DFT results

* wurtzite gallium phosphide [P63mc], biaxial ε∥ = +3%, (11-20) plane: PBEsol (remark: doubtful: two programs disagree under PBEsol) lattice thermal conductivity κL along c at 300 K 66.26 W/(m K) [experiment: unstrained GaP (zincblende, F-43m): thermal conductivity 110 W/(m K) (298 K)]
* trigonal CdS8Zn7 [P3m1]: PBEsol (remark: doubtful) lattice thermal conductivity κL along c at 300 K 10.39 W/(m K)
* trigonal AlAs2In2Sb [P3m1]: PBEsol (remark: doubtful: two programs disagree under PBEsol) lattice thermal conductivity κL along c at 300 K 6.456 W/(m K)
* rhombohedral boron nitride, at p = 3 GPa: rev-vdW-DF2 (remark: doubtful) lattice thermal conductivity κL along c at 300 K 18.84 W/(m K) [experiment: BN (hexagonal, P63/mmc) at ambient pressure: thermal conductivity 3 W/(m K) (along c, approximate value)]
* tetragonal CdHgTe2 [P-4m2], 3/3 SL: PBEsol (remark: doubtful) lattice thermal conductivity κL along c at 300 K 1.362 W/(m K)
* rhombohedral Al2B2GaN5 [R3m], biaxial ε∥ = -2.25%, (0001) plane: PBEsol (remark: doubtful) lattice thermal conductivity κL along c at 300 K 19.68 W/(m K)
* trigonal Cd8S5Te3 [P3m1]: PBEsol (remark: doubtful) lattice thermal conductivity κL along c at 300 K 1.839 W/(m K)
* tetragonal GeSi5 [I-4m2], at p = 3 GPa: PBEsol (remark: doubtful: two programs disagree under PBEsol) lattice thermal conductivity κL along c at 300 K 45.58 W/(m K)
* rhombohedral Al3InO6 [R-3]: r2SCAN (remark: doubtful) lattice thermal conductivity κL along c at 300 K 8.467 W/(m K)
* trigonal AlAs6Ga4In [P3m1]: PBEsol (remark: doubtful) lattice thermal conductivity κL along c at 300 K 10.79 W/(m K)
* tetragonal LiORb [P4/nmm]: PBEsol (remark: doubtful: the k-mesh, or the interpolation on it, may be too coarse) lattice thermal conductivity κL along c at 300 K 0.247 W/(m K)
* tetragonal Al4AsNP2 [P-4m2]: r2SCAN (remark: doubtful) lattice thermal conductivity κL along c at 300 K 16.28 W/(m K)
* rhombohedral AlIn4P4Sb [R3m]: PBEsol (remark: doubtful: two programs disagree under PBEsol) lattice thermal conductivity κL along c at 300 K 2.985 W/(m K)
* tetragonal Ag2S4SiZn [I-42m]: r2SCAN (remark: doubtful) lattice thermal conductivity κL along c at 300 K 0.660 W/(m K)
* rhombohedral Ge2N4Si [R3m]: r2SCAN (remark: doubtful) lattice thermal conductivity κL along c at 300 K 44.23 W/(m K)
* tetragonal Ge2Pb [I41/amd]: PBEsol (remark: doubtful; metallic, and in good metals electrons carry most of the heat; the lattice part leaves out scattering by electrons, so may be too high) lattice thermal conductivity κL along c at 300 K 6.808 W/(m K)
* 1T-hafnium disulfide: rev-vdW-DF2 (remark: doubtful: two programs disagree under rev-vdW-DF2) lattice thermal conductivity κL along c at 300 K 2.897 W/(m K)
* tetragonal Cd3N4W [I-42m]: r2SCAN (remark: doubtful: two programs disagree under PBEsol) lattice thermal conductivity κL along c at 300 K 12.72 W/(m K)
* rhombohedral Al4InSb5 [R3m]: r2SCAN (remark: doubtful) lattice thermal conductivity κL along c at 300 K 12.32 W/(m K)
* rhombohedral aluminum monotelluride [R3m]: rev-vdW-DF2 (remark: doubtful: two programs disagree under rev-vdW-DF2) lattice thermal conductivity κL along c at 300 K 1.644 W/(m K)
* rhombohedral CdGa4Sb4Te [R3m]: PBEsol (remark: doubtful) lattice thermal conductivity κL along c at 300 K 4.952 W/(m K)
* tetragonal GeSi2 [I41/amd], +1% uniaxial deformation along [100]: r2SCAN (remark: doubtful: two programs disagree under PBEsol) lattice thermal conductivity κL along c at 300 K 48.32 W/(m K)
* trigonal C6Si5Ti [P3m1]: PBEsol (remark: doubtful: two programs disagree under PBEsol) lattice thermal conductivity κL along c at 300 K 37.16 W/(m K)
* rhombohedral CuGePSe [R3m]: r2SCAN (remark: doubtful; metallic, and in good metals electrons carry most of the heat; the lattice part leaves out scattering by electrons, so may be too high) lattice thermal conductivity κL along c at 300 K 12.90 W/(m K)